Compound; Symmetry; Functional; Computed band gap [eV]; experimental value
Cu6Ni; Fmmm; HSE; 0.0; -
chalcopyrite CuGaS2; I-42d; SCAN0; 3.1; band gap = 2.4 eV (chalcopyrite, 300 K)
Mg3InHf4Co6; Pm; HISS; 0.0; -
Mo2ReS3Se3; Cm; HSE06+D3(BJ); 0.0; -